Calculated properties

formula; space group; system; theory; remark; result
KRhF6; R-3; at 10 GPa; WC; -; "mean density of states in a window of roughly ±0.2 eV centred on EF 0.680 states/eV per atom; near-EF spin polarization -99.72 %; highest spin moment of any atom 1.159 μ_B"
L12 Pt3Mn; -; under biaxial strain of +1.6% in the (110) plane, other dimensions fixed; DFT-PBEsol; -; lowest ω_opt(Γ) (< 0 if imaginary) 114.2 1/cm
Y3Au2CuAl3; P-62m; -; DFT-r2SCAN; -; "300 K lattice-scattering resistivity in the basal plane 42.59 uOhm cm; phonon contribution to the c-axis resistivity at room temperature 14.46 uOhm cm; electron-phonon coupling constant λ 0.283; electron mean free path λ (300 K) 8.086 nm"
Lu6TeS12; R-3; -; DFT-PBEsol; -; calculated Eg 0.00 eV
Zn2HgCdTe4; P-42m; -; PBEsol+D3(BJ); -; volume 29.7 Å³ per atom
LaEr2In3; P4/mmm; -; DFT-PBEsol; -; volume 27.0 Å³ per atom
Ag2AcBSe3S; P1; -; SevenNet-0 (machine-learned potential); -; "modulus of rigidity (Hill average) 17.17 GPa; modulus of elasticity (Hill average) 46.12 GPa; highest Γ-point phonon frequency of the simulation cell 591.0 1/cm; excess enthalpy over a mechanical mixture of I222 AcAg2BS4 and I222 AcAg2BSe4 0.816 meV per atom; Hill-averaged Poisson ratio 0.343; longitudinal wave speed cL in a polycrystal 3.294 km/s"
ZnMg3Se4; Amm2; biaxial ε∥ = -2%, (010) plane; WC; -; calculated Eg 2.04 eV
Cu2Ni; I4/mmm; with the lattice vectors of PdCu2; DFT-r2SCAN; -; "in-plane ρ0 × λ (⊥ c) 10.18 10⁻¹⁶ Ω m²; ρλ figure of merit for c-axis transport 9.561 10⁻¹⁶ Ω m²"
L10 IrV; -; -; optB88-vdW; without LO-TO splitting; highest phonon wavenumber at q = 0 (without LO–TO splitting) 236 1/cm
In4ZnP4S; R3m; -; r2SCAN+SOC; -; me* 0.10 mₑ
WC-type molybdenum monocarbide; -; biaxial ε∥ = -2%, (0001) plane; DFT-r2SCAN; without LO-TO splitting; highest phonon wavenumber at q = 0 (without LO–TO splitting) 632 1/cm
gallium dibromide (GaBr2); C2/m; -; vdW-DF-cx; -; formation energy per atom -1.04 eV per atom
Zn4Mg2S5Se; P3m1; -; DFT-r2SCAN; -; calculated Eg 2.31 eV
Sn2Cs2Cl5I; Amm2; biaxial ε∥ = +1%, (001) plane; DFT-PBEsol; -; volume 36.3 Å³ per atom
CdLi4N2; R-3m; -; PET-OMAD-S (machine-learned potential); -; formation energy per atom -0.33 eV per atom